crystal, space group, theory, remark, energy of mixing from ZrSe3 and TiSe3 in the P21/m structure [meV/atom]
ZrTiSe₆, Pm, LDA, doubtful: it includes the strain energy of another functional's geometry, 12.83